Simulation summary

BaAmCl6 in No. 148 by r²SCAN+rVV10 → electron mass (in the ab plane) 7.9 m_e, electron mass (along c) 37 m_e
CuZnAs2O7 in No. 14 by DFT-r2SCAN → electron mass (along b) 3.8 m_e, electron mass (at 4° from [10−1]) 33 m_e